Calculated properties

compound & space group & case & functional & E$_{surf}$ [J m⁻²] \\
\hline
gold indium telluride AuInTe$_{2}$ & P3m1 & (11$\bar{2}$0) facet, film 9.1 angstroms in thickness & DFT (PBEsol) & 0.15 \\